First-principles data

With r2SCAN, we obtain for Ba2BrF3 [P-3m1, no. 164] a NN Ba–F separation of 2.59 Å, a NN F–F separation of 2.84 Å and a NN Ba–Br separation of 3.49 Å.
With r2SCAN, we obtain for LaSc3Al8 [P3m1] a NN Al–Al separation of 2.65 Å, a NN Sc–Al separation of 3.13 Å and a NN La–Al separation of 3.20 Å.
With r2SCAN, we obtain for Zr4Nb2Al3C3 [C2/c, no. 15] a NN Nb–C separation of 2.18 Å, a NN Zr–C separation of 2.30 Å and a NN Al–Al separation of 2.85 Å.
Calculations on Sr3Pd8Pt [R-3m] with r2SCAN yield a NN Pd–Pd separation of 2.71 Å, a NN Pd–Pt separation of 2.74 Å and a NN Sr–Pd separation of 3.13 Å.
With r2SCAN+rVV10, we obtain for Cs2TiSeS2 [Cmcm, no. 63] a NN Ti–Se separation of 2.37 Å, a NN Ti–S separation of 2.39 Å and a NN Cs–S separation of 3.48 Å.
Calculations on K2Cd3SnP4 [Cm, no. 8] with r2SCAN+rVV10 yield a NN Cd–P separation of 2.49 Å, a NN Sn–P separation of 2.53 Å and a NN K–P separation of 3.22 Å.
With r2SCAN, we obtain for CaCo5As3 [Cmcm, no. 63] a NN Co–As separation of 2.25 Å, a NN Co–Co separation of 2.34 Å and a NN Ca–As separation of 3.07 Å.
Calculations on TaCoNi2 [I4/mmm, no. 139] with r2SCAN yield a NN Ni–Ni separation of 2.54 Å and a NN Ta–Co separation of 2.54 Å.